Simulation summary

An O atom (bonded to 1 In, 1 Ga and 1 Zn at 1.80 to 2.13 Å) in amorphous InGaZnO4 of low density (4.75 g/cm³) (defect-free, quenched sample 7) was studied in HSE06 on r2SCAN geometries (remark: such values missed their lab check; a learned potential made the glass), where its C_Q (e²qQ/h) of ¹⁷O equals -5.10 MHz.

gaseous InMe(SH) (name: methyl(sulfanyl)indium) was studied in ωB97M-V//ωB97X-D3(BJ), where its In 5s character of the excess-electron orbital in the relaxed anion equals 35 %, its In 5p character of the excess-electron orbital in the relaxed anion equals 28 %, its C 2p character of the excess-electron orbital in the relaxed anion equals 17 %, its S 3p character of the excess-electron orbital in the relaxed anion equals 10 %, its excess-electron MO fraction outside the free atoms' occupied AO shells (optimized anion) equals 6 % and its RMS orbital radius of the additional electron in the relaxed negative ion equals 2.3 Å.

AlClF* → AlCl* + F* on Al/Co-terminated CoAl(110) was studied in harmonic transition-state theory on RPBE//rev-vdW-DF2, where its log10 k_fwd (s⁻¹) at 200 °C equals 6.1, its log10 k_fwd (s⁻¹) at 300 °C equals 7.2, its log10 k_fwd (s⁻¹) at 400 °C equals 8.0 and its log10 of the reverse reaction rate per site in s⁻¹ at unit coverages and 300 °C equals 11.9.

Within r²SCAN, an O vacancy with added 2 H near the interface of amorphous Al2O3 on amorphous InGa3Zn2O8 (0.7 Å into the amorphous Al2O3 from interface 1) (remark: one site in one model; a lower structure may be missing; the passivant doesn't stay bonded at the defect; includes a wider rearrangement of the stack; an unsure charge correction; not checked against measurements) is found to have a binding energy against dissociation into 2 free H atoms (positive = bound), at E_F = E_V of amorphous InGa3Zn2O8 of 9.10 eV, a total binding energy with respect to 2 isolated H atoms (positive = stable), Fermi level at the middle of the a-InGa3Zn2O8 band gap of 7.39 eV and an E_b relative to 2 free H atoms (positive if bound), E_F at the CBM of a-InGa3Zn2O8 of 5.68 eV.

Within r2SCAN+rVV10 on rescaled rev-vdW-DF2 geometries, near-surface C out-diffusion in Pd(100) (C coverage 1.6 nm⁻², lowest-energy subsurface site (depth ≤ 2.15 Å) → lowest-energy adsorption site) is found to have a ZPE-uncorrected overall barrier of 0.85 eV.

Within r²SCAN, (111) cleavage through a layer of interstitial C in cubic Al (space group Fm-3m) (C coverage 3.63 atoms nm⁻² or 1 per 4 primitive 1×1 cells, no net cell charge, cleavage through a 2.30 Å interlayer gap) (remark: not checked against measurements) is found to have a segregation energy per C atom from the bulk to the relaxed fracture surface (negative for an embrittler) of -0.19 eV, a relative change in relaxed W_sep vs. the pure crystal of -6.0 % and an energy per unit cross-sectional area to cleave into two relaxed surfaces of 1.777 J/m2.

Within r²SCAN, an O vacancy in amorphous In-Ga-Zn oxide (In:Ga:Zn = 1:3:6) (mean over O sites bonded to 1 In + 3 Zn) (remark: a learned potential made the glass; not checked against measurements) is found to have a relative energy with respect to the average oxygen site, charge +2 of -0.30 eV.

The reaction Al(Me2amd)* + F* + H(Me2amd)(g) → Al(Me2amd)2* + HF(g) (Me2amd = N,N'-dimethylacetamidinate) at a top Al atom (originally bonded to 3 O and 3 F) on fluorinated α-Al2O3(0001), with 15.3 F per nm² (1.37 nm² cell) was studied in ωB97M-V//r2SCAN+rVV10 (remark: not checked against measurements), where its ligand uptake energy (negative = exothermic) equals 0.47 eV.

The reaction O(surface) + 2 HCl(g) → 2 Cl(surface) + H2O(g) on α-quartz SiO2(0001) after exchange of 0.7 O/nm² for Cl at a Cl:O ratio of 2:1, starting from the bare siloxane termination (surface area of 1.44 nm² per cell) was studied in RPA@PBEsol//r2SCAN+rVV10 (remark: not checked against measurements), where its average reaction energy from zero to this coverage equals 0.44 eV.

Within ωB97M-V//ωB97X-D3(BJ), electron-impact dissociative attachment of FeCl3 gas forming FeCl2 and Cl⁻ (remark: not checked against measurements; unsure, as CCSD(T) disagrees) is found to have an E_th (thermochemical, 0 K) of -1.44 eV.

Within rev-vdW-DF2//r2SCAN+rVV10, the reaction Sc(acac)2* + F* → Sc vacancy + ScF(acac)2(g) at a top Sc atom (originally bonded to 5 F) on fivefold-coordinated site on ScF3(100) (surface area of 1.62 nm² per cell) (remark: not checked against measurements; a state may be metastable; crowded by its periodic images; the vacancy's form may be peculiar to r2SCAN+rVV10) is found to have a ΔE_des of the etch product of 4.21 eV.

B-substituted polar orthorhombic ZrO2 with B on 6.25% of cation sites and 1.56% of the O sites vacant to compensate it (cell and ions relaxed to zero stress, single Zr30B2O63 SQS cell) was studied in LDA (remark: not checked against measurements), where its polycrystalline bulk modulus in the Hill approximation equals 210 GPa and its G_VRH equals 93 GPa.